First-principles data

crystal, functional, remark, conduction-band effective mass [m_0]
hafnon (hafnium orthosilicate), GGA-PBEsol, doubtful, 3.17